Task: estimate the r2SCAN+rVV10//rev-vdW-DF2 result for the surface reaction CH3NC(CH3)(O)NCH3(ads) → Me-amd(ads) + O(ads) on Ru(0001) (Me-amd: N,N'-dimethylacetamidinate) (remark: the same calculation in rev-vdW-DF2 missed its lab check).
Answer: ETS − EIS, with the adsorbed reactant as initial state 0.46 eV